DFT results

crystal & space group & system & theory & remark & result \\
\hline
rhombohedral C60 polymer (C) & R-3m & Co on C's site & r2SCAN+rVV10, against HSE06's band edges & - & donor ionization energy ΔE_D from the conduction band edge 0.71 eV; min(E_T − E_V, E_C − E_T) for the deepest defect level 0.60 eV; defect PL peak position 0.65 eV; classical capture barrier 1.80 eV \\
Na2CaV4O12 & P4/nbm & - & r2SCAN+U & - & theoretical density 3.02 g/cm³; energy relative to competing phases -10 meV atom⁻¹ \\
SrRhPtSn2 & P4/nmm & (112) surface & r2SCAN & - & work function Φ 3.90 eV \\
Ga₂Al₂C₃ & R3̄m & - & HSE06 & - & formation energy per atom 0.17 eV atom⁻¹ \\
vanadium monoarsenide & Cmcm & (1 1 1)-oriented surface & RPBE & - & RPBE-calculated hydrogen adsorption energy ΔE_H* -0.08 eV; RPBE-calculated oxygen adsorption energy ΔE_O* -0.24 eV; RPBE adsorption energy difference E_ads(H) − E_ads(O) 0.16 eV \\
La₂Cu₄Ge₃As & P4mm & (1 0 3)-oriented surface & the study of adsorption in HSE06+D4 (starting from r2SCAN's structures) & on one of two sides that nearly tie & COOH adsorption energy (HSE06+D4) -1.52 eV; adsorption energy of COOH relative to that of HCOO at the HSE06-D4 level 1.21 eV \\
PbCd₁₆Be₇O₂₄ & Pm & - & r2SCANh & - & atomic volume 12.6 Å^3/atom \\
Tl2GeTeO6 & R3 & - & r2SCAN+rVV10 & - & theoretical density 7.15 g/cm³; energy relative to competing phases -23 meV atom⁻¹; cohesive energy 4.17 eV atom⁻¹ \\
Zn₂TeSe & P3m1 & - & r2SCAN+rVV10 & - & theoretical density 5.54 g/cm³; energy relative to competing phases 36 meV atom⁻¹; cohesive energy 2.79 eV atom⁻¹ \\
Ti₂TaC₃ & Pnma & - & r2SCAN & - & atomic volume 10.5 Å^3/atom \\
Hg₃CdSe₄ & Pmn2₁ & - & HSE06+D3 & - & calculated VBM–CBM gap 0.34 eV \\
CdAlSbTe & Pmm2 & - & r2SCAN+rVV10 & - & formation energy per atom -0.31 eV atom⁻¹ \\